rubidium lutetium fluoride RbLuF₄ in Cmcm, orthorhombic; r2SCAN; ε_∞: 1.97; lowest zone-centre optical mode frequency: 25 1/cm; highest Γ-point phonon frequency including LO–TO splitting: 544 1/cm
F₈Li₂OSTa₂ in P4/n, tetragonal; r2SCANh; ε_∞: 2.55; lowest zone-centre optical mode frequency: 31 1/cm; highest Γ-point phonon frequency including LO–TO splitting: 997 1/cm
Mg₂O₁₂Si₅ in P2/c, monoclinic; r2SCAN; ε_∞: 2.59; lowest zone-centre optical mode frequency: 41 1/cm; highest Γ-point phonon frequency including LO–TO splitting: 1213 1/cm
ScMg3Al5C6 in Cm; r2SCANh; ε_∞: 8.14; lowest zone-centre optical mode frequency: 146 1/cm; highest Γ-point phonon frequency including LO–TO splitting: 819 1/cm
CsGe₂I₅ in C2/m, monoclinic; r2SCAN; ε_∞: 7.78
lead titanium oxide PbTiO₃ in R3m, rhombohedral; r2SCANh; ε_∞: 6.22; lowest zone-centre optical mode frequency: 56 1/cm; vs observed: PbTiO3 (P4mm): electronic permittivity = 6.25
Gd2O3 in C2/m; HSE06, on the structure from r2SCAN; ε_∞: 4.07; vs observed: Gd2O3 (Ia-3): electronic permittivity = 4.41 (square of refractive index)
ClInS₄Sb₂ in C2/m, monoclinic; r2SCAN; ε_∞: 9.26
zirconium tin nitride ZrSnN₂ in R3̄m, rhombohedral; HSE06; ε_∞: 13.92; lowest zone-centre optical mode frequency: -203 1/cm; highest Γ-point phonon frequency including LO–TO splitting: 559 1/cm
Bi₂SiTe₄ in R3̄m, rhombohedral; r2SCAN; ε_∞: 33.43
CdK₂S₂SeSnTe in Cc, monoclinic; r2SCANh; ε_∞: 4.46; lowest zone-centre optical mode frequency: 26 1/cm; highest Γ-point phonon frequency including LO–TO splitting: 348 1/cm
LiAl4O5(OH)3 in Pm; r2SCAN; ε_∞: 2.93; lowest zone-centre optical mode frequency: 143 1/cm; highest Γ-point phonon frequency including LO–TO splitting: 3416 1/cm; average frequency ω_avg of the polar lattice vibrations: 392 1/cm
wurtzite LaN in P6₃mc, hexagonal; r2SCAN; ε_∞: 6.55; lowest zone-centre optical mode frequency: 94 1/cm; highest Γ-point phonon frequency including LO–TO splitting: 539 1/cm; average frequency ω_avg of the polar lattice vibrations: 314 1/cm
yttrium aluminum nitride YAl₇N₈ in P3m1, trigonal; r2SCAN; ε_∞: 4.61; lowest zone-centre optical mode frequency: 161 1/cm; highest Γ-point phonon frequency including LO–TO splitting: 872 1/cm
calcium indium oxide CaIn₂O₄ in Fd3̄m, cubic; r2SCANh; ε_∞: 3.54; lowest zone-centre optical mode frequency: 96 1/cm; highest Γ-point phonon frequency including LO–TO splitting: 609 1/cm
cubic pyrochlore O₇Pb₂Ta₂; HSE06; ε_∞: 5.64; lowest zone-centre optical mode frequency: -121 1/cm; highest Γ-point phonon frequency including LO–TO splitting: 857 1/cm
CsF₂NbO₂ in Pc, monoclinic; r2SCAN; ε_∞: 3.32; lowest zone-centre optical mode frequency: 51 1/cm; highest Γ-point phonon frequency including LO–TO splitting: 890 1/cm; average frequency ω_avg of the polar lattice vibrations: 126 1/cm
magnesium titanium vanadium oxide MgTiV₂O₈ in P1̄, triclinic; r2SCAN+U; ε_∞: 5.13; lowest zone-centre optical mode frequency: 117 1/cm; highest Γ-point phonon frequency including LO–TO splitting: 1055 1/cm; ω_min of the polar optical modes: 138 1/cm; birefringence in the static limit: 2.91
BBaFO₄Ti in P6₃, hexagonal; r2SCAN; ε_∞: 3.39; lowest zone-centre optical mode frequency: 75 1/cm; highest Γ-point phonon frequency including LO–TO splitting: 1347 1/cm; ω_min of the polar optical modes: 107 1/cm; birefringence in the static limit: 0.52
Ba2TiTa2O6(BO3)2 in R-3; r2SCANh; ε_∞: 3.70; lowest zone-centre optical mode frequency: 48 1/cm; highest Γ-point phonon frequency including LO–TO splitting: 1291 1/cm
BiNa₃Sb₂Se₆ in P1̄, triclinic; r2SCAN; ε_∞: 8.80; lowest zone-centre optical mode frequency: 50 1/cm; highest Γ-point phonon frequency including LO–TO splitting: 212 1/cm; average frequency ω_avg of the polar lattice vibrations: 76 1/cm
titanium tungsten oxide TiWO₅ in P4/n, tetragonal; r2SCAN+U; ε_∞: 4.05; lowest zone-centre optical mode frequency: 87 1/cm; highest Γ-point phonon frequency including LO–TO splitting: 1029 1/cm; ω_min of the polar optical modes: 187 1/cm; birefringence in the static limit: 0.89
MoO(OH) in R3m; HSE06, on the structure from r2SCAN+U; ε_∞: 4.27
KBiTa4O4F16 in Pnn2; r2SCANh; ε_∞: 2.51; lowest zone-centre optical mode frequency: 10 1/cm; highest Γ-point phonon frequency including LO–TO splitting: 975 1/cm
chalcopyrite GeP₂Zn in I4̄2d, tetragonal; r2SCANh; ε_∞: 9.77; lowest zone-centre optical mode frequency: 103 1/cm; highest Γ-point phonon frequency including LO–TO splitting: 411 1/cm; vs observed: electronic permittivity = 10.07 (chalcopyrite)
In₃O₉ReSi₂Sn₃ in R3m, rhombohedral; r2SCANh; ε_∞: 5.50; lowest zone-centre optical mode frequency: 33 1/cm; highest Γ-point phonon frequency including LO–TO splitting: 904 1/cm
manganese titanium oxide MnTi₂O₅ in Cmcm, orthorhombic; HSE06, on the structure from r2SCAN+U; ε_∞: 4.81
calcium zirconium titanium oxide Ca₂ZrTiO₆ in P2₁/c, monoclinic; r2SCAN; ε_∞: 4.85; lowest zone-centre optical mode frequency: 111 1/cm; highest Γ-point phonon frequency including LO–TO splitting: 789 1/cm; average frequency ω_avg of the polar lattice vibrations: 162 1/cm; minimum principal static dielectric constant ε_s,min: 55.9
lithium vanadium oxide LiVO₃ in Pbcn, orthorhombic; r2SCAN; ε_∞: 3.61; lowest zone-centre optical mode frequency: -62 1/cm; highest Γ-point phonon frequency including LO–TO splitting: 1047 1/cm
N₈Nb₈O₂₄TiZr₇ in P1, triclinic; HSE06; ε_∞: 6.35; lowest zone-centre optical mode frequency: 96 1/cm; highest Γ-point phonon frequency including LO–TO splitting: 831 1/cm
AlBO₃ in P6̄2c, hexagonal; r2SCAN; ε_∞: 2.92; lowest zone-centre optical mode frequency: 151 1/cm; highest Γ-point phonon frequency including LO–TO splitting: 1460 1/cm
F₁₂Li₃OS₂Ta₃ in Cc, monoclinic; r2SCANh; ε_∞: 2.51; lowest zone-centre optical mode frequency: 24 1/cm; highest Γ-point phonon frequency including LO–TO splitting: 957 1/cm